PBEsol gives Ba3Si6N4O9 (P3) an average electron effective mass of 0.43 m₀.